{"compound": "pristine (100) face of TiN", "system": "ordered monolayer of the phosphonic acid C6H7O3P (R-PO(OH)2 → RPO3H* + ½ H2, R = phenyl), 3.74 molecules per nm², 1 per cell", "method": "rev-vdW-DF2", "average number of bonds between adsorbate and surface, Nb [per molecule]": 2, "mean O_ads–Ti_surf bond length [angstrom]": 2.08}
{"compound": "CaTiO₃ with the perovskite structure", "system": "(001) film at +3% biaxial strain, space group Pmn21, pseudocubic axes a ≤ b, single domain at 0 K and fixed strain", "method": "DFT-LDA", "remark": "the same calculation in r2SCAN+rVV10 missed its lab check; the cell is polar, so this may be a frozen ferroelectric's response; r2SCAN+rVV10 overestimates undoped CaTiO3's permittivity", "secant permittivity along the film normal between ±1 MV/cm": 53.8, "out-of-plane polarization change ΔP⊥ under an applied field of 1 MV/cm [μC/cm²]": 4.68, "ESD (1 MV/cm, field normal to film) [J/cm³]": 2.33}
{"compound": "the gas-phase reaction HfCp2Cl2 + cyclo[NHSiH2NHSiH2] → Hf(cyclo[NSiH2NHSiH2])Cp2Cl + HCl", "system": "second reactant: a molecular model of a silazane ring of two Si; surface modeled: silicon nitride", "method": "r2SCAN-D4//ωB97X-D3(BJ)", "remark": "not checked against measurements; the saddle lies below the separated products; a structure keeps a stray imaginary mode", "enthalpic barrier at 298 K from infinitely separated reactants along the singlet reaction path [kJ/mol]": 24.4}
{"compound": "LuIrGe", "space_group": "Pnma", "system": "r2SCAN structure, axes b < a < c", "method": "r2SCAN with spin–orbit coupling + Boltzmann transport with a constant mean free path", "remark": "the same calculation in r2SCAN missed its lab check; the mean Hall coefficient's sign depends on the scattering that is assumed", "weak-field ordinary Hall coefficient at 295 K with the magnetic field along the a axis [×10⁻¹⁰ m³/C]": 8.57, "ordinary low-field Hall coefficient RH for B ∥ b at 295 K (negative for electrons) [×10⁻¹⁰ m³/C]": 2.95, "low-field ordinary RH (295 K, H ∥ c) [×10⁻¹⁰ m³/C]": -15.2, "direction-averaged ordinary low-field Hall coefficient RH at 295 K (negative for electrons) [×10⁻¹⁰ m³/C]": -1.24}
{"compound": "clean (110) surface of molybdenum", "system": "reaction [C5H7O2]* + Mo(NMe2)4 → NMe2* + [C5H7O2]Mo(NMe2)3* (Mo(NMe2)4 = tetrakis(dimethylamido)molybdenum) at a full inhibitor layer of acetylacetone (enol) (bound by Hacac → C5H7O2* + ½ H2; 3.3 per nm²), 1.54 nm² cell, gas at 10 Pa", "method": "transition-state theory on rev-vdW-DF2//r2SCAN+rVV10", "remark": "not checked against measurements; from a constrained structure, not a true saddle; the final products' energy is unknown; with estimated vibrations", "lg(r_net / s⁻¹) per site, competing pathways excluded, T = 150 °C": -53.6, "lg(r_net / s⁻¹) per site, competing pathways excluded, T = 250 °C": -44.4, "lg(r_net / s⁻¹) per site, competing pathways excluded, T = 350 °C": -38.1}
{"compound": "R3m-structured InGaZnO₄ with 7.7×10²⁰ Ta atoms per cubic centimeter in place of 6.25% of its Ga atoms", "system": "crystal with Ga and Zn in separate layers, periodic array of neutral dopants, at the undoped r2SCAN lattice, no spin-orbit coupling", "method": "LAK on r2SCAN geometries", "remark": "not checked against measurements", "Fermi energy measured from the bottom of the conduction band in the dopant-free host with as many added electrons and a uniform neutralizing background [eV]": 1.390}
{"compound": "zero-bias MIM junction of FE Hf₀.₅Zr₀.₅O₂(001) (Pca2_1) with Mo(110) on both sides", "system": "8 cation planes thick, ordered alloy, bcc Mo strained to fit the film, abrupt single-domain model, polarization counted from cubic fluorite, with 1/6 O added for each outermost cation at its top interface, polarized toward the top interface, at the interface that the polarization points away from", "method": "r2SCAN+rVV10", "remark": "not checked against measurements", "d(outermost film cations–first electrode plane) [angstrom]": 2.79, "electrode rumpling (first atomic layer) [angstrom]": 0.29, "Bader charge summed over the near half of the electrode, per interface area [e/nm²]": 3.05, "Bader atomic charge averaged over the film's outermost O atoms [e]": -1.24, "largest outward offset of the film's O from its terminal cation layer [angstrom]": 1.48}
{"compound": "the reaction cyclo[CCHCH2CH(O)CHCH]* + O* → cyclo[CCHCHCH(O)CHCH]* + OH* on Ru(10-15)", "method": "RPBE//rev-vdW-DF2", "ΔE‡ from the separately adsorbed reactants [eV]": 1.71}
{"compound": "anatase TiO₂ co-doped with 1 Ga substituting for Ti and 1 interstitial H per 16 formula units", "system": "lowest arrangement found, stress-free, space group P1, the ideal anatase cell's axes a ≤ b", "method": "DFT (PBEsol)", "remark": "not checked against measurements; includes local shifts around the defects", "avg. Ti polar shift ∥ a [angstrom]": 0.010, "mean Ti polar displacement along the b axis [angstrom]": 0.006, "mean polar off-centring of titanium along the c axis [angstrom]": 0.015, "ionic contribution to the polarization based on formal charges [μC/cm²]": 2.3}
{"compound": "monoclinic ZrO2", "space_group": "P21/c", "system": "Al on Zr's site next to N on O's site, charge +2, on the O site with 3 Zr at 2.05 to 2.16 Å, atom: Al with 4 O at 1.82 to 1.91 Å and 1 N at 1.90 Å, part of the defect", "method": "r2SCAN meta-GGA", "net Bader charge on Al in the ground state [e]": 2.48}
{"compound": "amorphous Si3N4 with 4.3 NH2 and 4.3 NH per nm²", "system": "reaction N-H* + TiCl4 → N-TiCl3* + HCl at a full inhibitor layer of acetic acid (bound by AcOH + NH2* → C2H3O2* + NH3; 4.3 per nm²), less one molecule per cell,, 1.16 nm² cell, gas at 10 Pa", "method": "transition-state theory on r2SCAN+rVV10", "remark": "not checked against measurements; its edge-sharing tetrahedra may be unusually reactive; one patch of a glass that a learned potential made; the slab has a lower form; with estimated vibrations", "lg(r_net / s⁻¹) per site, competing pathways excluded, T = 150 °C": -2.1, "lg(r_net / s⁻¹) per site, competing pathways excluded, T = 250 °C": 0.7, "lg(r_net / s⁻¹) per site, competing pathways excluded, T = 350 °C": 1.4}
{"compound": "fcc Al(100) with 7.8 nm⁻² of O, randomly deposited and then annealed", "system": "mean of 2 samples, 128 Å² surface cell", "method": "PBEsol + Boltzmann transport", "remark": "the same calculation in r2SCAN missed its lab check", "1 - p (0 for a specular surface)": 0.726, "thickness-normalised excess resistivity Δρ·d for one surface of a thick film [μΩ cm nm]": 7.68}
{"compound": "reaction Cu(P(CH3)3)(acac)* → Cu(P(CH3)3)* + acac* on Al-terminated θ-CuAl2(001)", "system": "acac: acetylacetonate", "method": "harmonic transition-state theory on rev-vdW-DF2", "remark": "this method missed its lab check on barriers; a bond is so stretched that an adsorbate may be little more than its pieces; the barrier may be too low, as DFT didn't follow the whole path", "log10 of the forward rate constant in s⁻¹ at 200 °C": 10.7, "log10 of the forward rate constant in s⁻¹ at 300 °C": 11.0, "log10 of the forward rate constant in s⁻¹ at 400 °C": 11.3}
{"compound": "Si–O bond cleavage in Si(NH₂)(OH)₂-OSiH₃ (silicon oxynitride cluster model) by H2O in aqueous solution", "system": "3 further explicit waters, in pure water, associative path", "method": "ωB97M-V/SMD//B3LYP-D4", "remark": "this method missed its lab check; probably overstates the barrier, as another protonated group would leave first", "Gibbs free energy of activation ΔG‡ at 25 °C for the greatest climb from the reactants or any previously reached minimum [kJ/mol]": 70.5, "log10 of the Eyring rate constant per bond (s⁻¹) in pure water at 25 °C": 0.4}
{"compound": "amorphous 1:2:1 indium-gallium-zinc oxide", "system": "O atom (bonded to 3 In; 2.97 Å from the defect) at an O vacancy holding one H (charge +1; as H on metal; the missing O was bonded to 1 In, 2 Ga and 1 Zn; nearest metals Ga at 1.8 Å, Ga at 2.1 Å, In at 2.2 Å, Zn at 2.4 Å and Zn at 3.6 Å)", "method": "r2SCAN meta-GGA", "remark": "such values missed their lab check; a learned potential made the glass", "¹⁷O quadrupolar coupling constant C_Q [MHz]": 5.83, "ηQ": 0.15}
{"compound": "atomic H adsorbed on hydroxylated anatase TiO2(001), with 4.7 terminal OH per nm²", "system": "coverage 0.78 per nm²", "method": "r2SCAN+rVV10", "remark": "not checked against measurements; a self-trapped state could be lower; the gap nearly closes, so it's sensitive to the cell and method; the real surface's reconstruction is left out", "ΔE_ads (negative means binding) [eV]": -2.44, "adsorption energy E_ads, with ½ E(H₂) as the adsorbate reference [eV]": -0.10}
{"compound": "zero-bias MIM junction of FE ZrO₂(111) (Pca2_1) with Ru(0001) on both sides", "system": "6 cation planes thick, hcp Ru strained to fit the film, abrupt single-domain model, polarization counted from cubic fluorite", "method": "PBEsol with a finer k-mesh on r2SCAN+rVV10 geometries", "remark": "the same calculation in HSE06 missed its lab check", "n-type Schottky barrier with polarisation pointing away from the interface [eV]": 1.38, "conduction-band offset from the electrode Fermi level (P toward the interface) [eV]": 1.57, "hole Schottky barrier height with polarization pointing away from the interface [eV]": 2.43, "depth of the valence-band maximum below the electrode Fermi level (P toward the interface) [eV]": 2.24}
{"compound": "gaseous Se(NEt2)2", "method": "PBE0-D3(BJ)", "permanent electric dipole moment [D]": 1.37, "energy of the highest-lying occupied molecular orbital [eV]": -6.14, "theoretical frontier orbital energy gap [eV]": 5.91, "E_ZPE [kJ/mol]": 731.3, "standard entropy S° at 298 K [J/(mol K)]": 510, "harmonic wavenumber of the strongest infrared band [cm-1]": 3130}
{"compound": "Heusler Cu₂HfAl", "space_group": "Fm3̄m", "method": "r2SCAN meta-GGA", "remark": "not checked against measurements", "SF,open/SF,total [%]": 100}
{"compound": "gaseous MoOF2⁻", "system": "doublet, anion of: difluorooxomolybdenum", "method": "ωB97M-V//ωB97X-D3(BJ)", "relative electronic energy of the quartet state (doublet = 0) [eV]": 0.41}
{"compound": "amorphous 3:2:1 indium-gallium-zinc oxide", "system": "O atom (bonded to 3 In; 3.20 Å from the defect) at an O vacancy (charge +2; the missing O was bonded to 2 In and 1 Ga; nearest metals In at 2.2 Å, Ga at 2.3 Å, In at 2.6 Å, In at 3.0 Å and Ga at 3.4 Å)", "method": "r2SCAN meta-GGA", "remark": "not checked against measurements; a learned potential made the glass; without the cell's charged background, about 0.2 eV higher per unit of positive charge; with the core hole its sign may differ", "O 1s XPS binding energy shift (initial-state approximation) referenced to the mean of all O sites in the defect-free film [eV]": -0.38, "O 1s binding energy shift in the initial-state approximation, relative to the same atom without the defect [eV]": -0.23}
{"compound": "transition-state structure for vapor-phase formation of MoO(CH₂SiH₂CH₂SiH₂F)F₃ from MoOF₄ and cyclo-(CH₂SiH₂CH₂SiH₂)", "system": "singlet path; second reactant: a molecular model of a carbosilane ring of two Si; surface modeled: a low-k organosilicate", "method": "ωB97X-V", "length of the developing silicon–fluorine bond [angstrom]": 1.82, "Mayer bond order of the forming Si-F bond": 0.58}
{"compound": "monocation [Sn(C₅H₇O₂)(H₂O)₂]⁺ in water solution", "system": "distorted seesaw, singlet, ligand bound by 2 carbonyl O; ligand, in any protonation state: acetylacetonate", "method": "ωB97M-V/SMD//B3LYP-D4 with no outer waters", "highest occupied orbital eigenvalue εH [eV]": -9.267, "orbital energy of the possibly diffuse LUMO [eV]": 0.322, "gas-to-solution transfer energy (continuum solvent model) [kJ/mol]": -256.3, "μ (center-of-mass origin) [D]": 3.83}
{"compound": "TiCl₄* on bixbyite In₂O₃(111) fluorinated with 3.4 bridging F per nm²", "system": "coverage 0.56 per nm², intact", "method": "RPBE-D3//r2SCAN+rVV10", "remark": "not checked against measurements; a bond of the surface opens", "ΔE_ads (negative means binding) [eV]": -1.30}
{"compound": "gas-phase protolysis Ru(EtCp)2 + N2H4 → Ru(NH2NH)(EtCp) + EtCpH", "system": "EtCpH: 1-ethylcyclopentadiene", "method": "PBE0-D3(BJ)//ωB97X-D3(BJ)", "remark": "the same calculation in ωB97M-V missed its lab check on transition metals' reaction enthalpies", "ΔH of reaction at 298 K [kJ/mol]": 232.8}
{"compound": "C in place of one Si atom 3.1 Å below the Ni-terminated δ-Ni2Si(100) surface", "system": "axes b < a < c", "method": "rev-vdW-DF2", "remark": "this method missed its lab check on pure metals", "segregation energy ΔE_seg referenced to a like site 3.5 Å beneath the surface (negative values favour this site) [eV]": 0.09}
{"compound": "one Ir adatom on freestanding perfect 1H-MoS₂ monolayer with the in-plane lattice expanded by 4% biaxially", "system": "at the transition state for passing through", "method": "r2SCAN+rVV10", "E_def(sheet) [eV]": 5.86}
{"compound": "one added water molecule (whole or as two hydroxyls) in amorphous In-Zn oxide (In:Zn = 1:2)", "system": "mean over sites beside voids, Fermi level at the conduction band minimum, against water vapour", "method": "HISS", "remark": "a learned potential made the glass; not checked against measurements, and a related check on crystals missed; without dispersion", "formation energy (charge 0, as two hydroxyls) [eV]": -1.05, "formation energy (charge 0, as a whole molecule) [eV]": -0.29}
{"compound": "Mg-Hf co-doped wurtzite AlN with 8.33% Mg and 8.33% Hf on the cation sites", "system": "stress-free, one quasi-random Al40Mg4Hf4N48 cell, uniform polarization reversal through the layered hexagonal structure", "method": "DFT-LDA", "remark": "the same calculation in r2SCAN+rVV10 missed its lab check; real films switch at far lower fields", "intrinsic coercive field for forward switching, from the steepest slope of the energy path [MV/cm]": 18.2, "ideal coercive field from the steepest point of the switching energy profile, backward [MV/cm]": 17.1}
{"compound": "Cu(C₂H₅)(acac) + Zn(C₂H₅)(acac) product channel of the gas-phase Cu(acac)2 + Zn(C₂H₅)₂ reaction", "system": "acac: acetylacetonate", "method": "ωB97M-V//ωB97X-D3(BJ)", "Eckart tunnelling correction κ for the highest-energy TS at 100 °C": 1, "Eckart tunnelling correction κ for the highest-energy TS at 200 °C": 1, "Eckart tunnelling correction κ for the highest-energy TS at 300 °C": 1, "Eckart tunnelling correction κ for the highest-energy TS at 400 °C": 1}
{"compound": "GaN (P63mc) with O on 6.25% of the N sites (2.7×10²¹ cm⁻³)", "system": "periodic array of neutral dopants, at the undoped r2SCAN lattice, no spin-orbit coupling", "method": "LAK on r2SCAN geometries", "remark": "the same calculation in HSE06 missed its lab check", "electron optical mass [m0]": 0.600, "plasma energy Ep without background dielectric screening [eV]": 2.51}
{"compound": "gas-phase dissociation SnHMe3 → SnMe3 + H", "method": "PBE0-D3(BJ)//ωB97X-D3(BJ)", "remark": "not checked against measurements", "BDE(0 K) [eV]": 3.12}